Computed values

With optB86b-vdW, we obtain for HfSbTe4 (C2/m, #12) a density of electronic states g(E) within roughly 0.2 eV on either side of the Fermi level of 0.456 states/eV per atom. Calculations on a neutral K vacancy in KTlCl2 (potassium thallium chloride) (R-3m, #166) (28 atoms per supercell, pure elements as reference) with PBEsol yield an energy of formation of 4.34 eV. Calculations on HfTi3V2Si4Ge2 (Pmm2, #25) with TM yield a mean atomic volume of 14.6 Å³/atom. Calculations on a (11-20) slab of Ca2Au2PSb (P3m1, #156) (t_film = 6.7 Å) with PBEsol yield a surface energy σ of 0.65 J/m2.